Task: estimate the r²SCAN+U result for ReCrNa2O6 (C2/m).
Answer: volume 10.7 Å³ per atom

Q: What does r²SCAN+U give for Ni2O3H (Cmc21)?
A: The volume is 8.7 Å³ per atom.